Q: What does PET-MAD-S 1.6 (machine-learned potential) give for AgMg2GaSe2S2 in Pmn21?
A: The compression modulus is 54 GPa.

Q: What does PET-OMat-S+D3(BJ) (machine-learned potential) give for YTaBr2Cl6 in P1?
A: The compression modulus is 11 GPa.